A neutral H interstitial defect (H_i) in CuSn3Sr3 (P-1) (supercell of 28 atoms) was studied in HSE06 hybrid DFT, where its DOS near EF (about ±0.4 eV) equals 0.298 states/eV per atom.

Within GGA-PBEsol, Mg substituting for Fe in Heusler FeCo2Ge (Fm-3m) (1 in 8) is found to have a DOS near EF (about ±0.4 eV) of 0.952 states/eV per atom, a spin polarization around the Fermi energy of -59.70 %, a net spin magnetization integrated over the cell of 39.96 μ_B and a maximum local spin moment of 2.865 μ_B.

Within HSE06 hybrid DFT, a Sn-for-Ga substitution (Sn_Ga) in CuGaNiPd (I-4m2) (1-in-8 replacement) is found to have a DOS near EF (about ±0.4 eV) of 0.231 states/eV per atom.

Bi substituting for Sb (site 2 of 3) in GeSb3Se6 (P1) (1 in 9) was studied in rVV10 (remark: doubtful: the cells may differ in a second way, such as a distortion that only some of them made, so their differences needn't come from the stated change), where its DOS near EF (about ±0.4 eV) equals 0.482 states/eV per atom.

Within HISS, an O-for-N substitution (O_N) (site 3 of 5) in CHf3N5Zr3 (Pmm2) (1-in-10 replacement) is found to have a DOS near EF (about ±0.4 eV) of 0.224 states/eV per atom.

Within r2SCAN meta-GGA, an Al-for-B substitution (Al_B) (site 2 of 3) in ω-tungsten diboride (1-in-32 replacement) is found to have a DOS near EF (about ±0.4 eV) of 0.262 states/eV per atom.

A neutral N-site vacancy (V_N) (site 1 of 2) in C6Hf7N2Ti (Cm) (supercell of 32 atoms) was studied in r2SCAN meta-GGA, where its DOS near EF (about ±0.4 eV) equals 0.173 states/eV per atom.

Within BLYP, AlGa2LaMg (I-4m2) is found to have a DOS near EF (about ±0.4 eV) of 0.457 states/eV per atom.

Ti6SiC2 (P-6) was studied in GGA-PBEsol, where its DOS near EF (about ±0.4 eV) equals 0.660 states/eV per atom and its alloy formation enthalpy from the P-62m parent compounds Ti2Si and Ti2C equals -21.00 meV/atom.

Within r2SCAN+rVV10, Co4PtNi3 (Pmma) is found to have a DOS near EF (about ±0.4 eV) of 0.811 states/eV per atom, a spin polarization around the Fermi energy of -67.54 % and a maximum local spin moment of 2.061 μ_B.

Within GGA-PBEsol, a neutral Co-on-Ir antisite defect (Co_Ir) (next to 2 Co and 10 Ir) in CoIr8 (I4/mmm) (supercell of 27 atoms) is found to have a DOS near EF (about ±0.4 eV) of 1.103 states/eV per atom, a spin polarization around the Fermi energy of 2.28 % and a maximum local spin moment of 1.062 μ_B.

KNa2 (P63/mmc) was studied in SOGGA, where its DOS near EF (about ±0.4 eV) equals 0.580 states/eV per atom.

Neutral interstitial Ti (Ti_i) in Al2N3Ti5 (R-3m) (supercell of 40 atoms) was studied in DFT-LDA, where its DOS near EF (about ±0.4 eV) equals 0.507 states/eV per atom.

Within HISS, a neutral C interstitial in Cu3Sn (I4/mmm) (32-atom cell) is found to have a DOS near EF (about ±0.4 eV) of 0.214 states/eV per atom.

A Co-for-Rh substitution (Co_Rh) (12-fold site) in AlRh3 (P4/mbm) (1-in-24 replacement) was studied in r2SCAN+rVV10, where its DOS near EF (about ±0.4 eV) equals 0.769 states/eV per atom, its spin polarization around the Fermi energy equals -1.17 %, its net spin magnetization integrated over the cell equals 2.085 μ_B and its maximum local spin moment equals 1.985 μ_B.

HfTiVSi2Ge (Pmmn) was studied in TM, where its DOS near EF (about ±0.4 eV) equals 0.660 states/eV per atom.

Within WC, Rh substituting for Co in Co2CuSi2 (P4/mbm) (1 in 12) is found to have a DOS near EF (about ±0.4 eV) of 0.334 states/eV per atom.

Within r2SCAN meta-GGA, AlAs3In4Sb2 (R3m) is found to have a DOS near EF (about ±0.4 eV) of 0.044 states/eV per atom.

Within SG4, an Au-for-Pd substitution (Au_Pd) (8-fold site) in BaGa4Pd3 (P4/mmm) (dopant: Au, 8.33%) is found to have a DOS near EF (about ±0.4 eV) of 0.458 states/eV per atom.

A neutral Pd-on-Y antisite in LaYPd2 (P4/mmm) (32-atom cell) was studied in HSE06 hybrid DFT, where its DOS near EF (about ±0.4 eV) equals 0.536 states/eV per atom.

An As-for-Mn substitution (As_Mn) in AlB2-type manganese diboride (1-in-8 replacement) was studied in HSE06 hybrid DFT (remark: not the ground state), where its DOS near EF (about ±0.4 eV) equals 0.246 states/eV per atom, its spin polarization around the Fermi energy equals 10.87 %, its net spin magnetization integrated over the cell equals 26.77 μ_B and its maximum local spin moment equals 3.978 μ_B.

Within HSE06 hybrid DFT, a neutral C interstitial defect (C_i) in Mg14NiSn (P-6m2) (supercell of 32 atoms) (remark: doubtful: the cells may differ in a second way, such as a distortion that only some of them made, so their differences needn't come from the stated change) is found to have a DOS near EF (about ±0.4 eV) of 0.303 states/eV per atom.

HfTaFe4 (F-43m) was studied in r2SCAN+rVV10, where its DOS near EF (about ±0.4 eV) equals 0.680 states/eV per atom, its spin polarization around the Fermi energy equals 0.73 % and its maximum local spin moment equals 2.365 μ_B.

AlAs3In5N3 (Cm) was studied in mBEEF, where its DOS near EF (about ±0.4 eV) equals 0.050 states/eV per atom.

La2ScRh4Si3 (C222) was studied in HSE03, where its DOS near EF (about ±0.4 eV) equals 0.464 states/eV per atom.

An O-for-N substitution (O_N) in NNiSiSr (P4/nmm) (1-in-8 replacement) was studied in HSE06 hybrid DFT, where its DOS near EF (about ±0.4 eV) equals 0.231 states/eV per atom.

Within N12, ZnW8N9 (R3m) (close pair) (remark: doubtful: the average over energy may be far from the value at the Fermi level itself, and can even change the other way) is found to have a DOS near EF (about ±0.4 eV) of 0.420 states/eV per atom.

Within GGA-PBEsol, substitutional Mn (Mn_Ag) in hcp silver (1-in-36 replacement) is found to have a DOS near EF (about ±0.4 eV) of 0.311 states/eV per atom, a spin polarization around the Fermi energy of -7.26 % and a maximum local spin moment of 4.229 μ_B.

Within GGA-PBEsol, CoAsS (Pmn21) is found to have a DOS near EF (about ±0.4 eV) of 0.156 states/eV per atom.

Fe4Ni9Pt3 (Cmmm) was studied in r2SCAN+rVV10, where its DOS near EF (about ±0.4 eV) equals 0.616 states/eV per atom, its spin polarization around the Fermi energy equals -58.72 % and its maximum local spin moment equals 3.349 μ_B.

A W-for-Ta substitution (W_Ta) (site 1 of 5) in C2N3Nb5Ta5 (P3m1) (dopant: W, 6.67%) was studied in HSE06 hybrid DFT, where its DOS near EF (about ±0.4 eV) equals 0.322 states/eV per atom.

A Cu-for-Ru substitution (Cu_Ru) (next to 6 Ru and 8 V) in Ru3V2Zn (P4/mmm) (1-in-12 replacement) was studied in optPBE-vdW, where its DOS near EF (about ±0.4 eV) equals 0.587 states/eV per atom.